First-principles data

formula  symmetry  case  method  remark  result
GaB2P3  Imm2  (100) face, d_slab = 6.7 Å  PBEsol  -  electron affinity 4.94 eV
SnIn2Au2Pd3  R3m  (11-20) face, d_slab = 8.8 Å  PBEsol  doubtful: the cells may differ in a second way, such as a distortion that only some of them made, so their differences needn't come from the stated change  surface energy σ 0.90 J/m2
BiAg3Ca4  R-3m  -  r2SCAN+D3(BJ)  -  density of states N(E) averaged over approximately EF ± 0.4 eV 0.489 states/eV per atom
Cu2GeTe3  Fdd2  neutral Ge-site vacancy, cell size N_atoms = 24  HSE06  -  density of states N(E) averaged over approximately EF ± 0.4 eV 0.366 states/eV per atom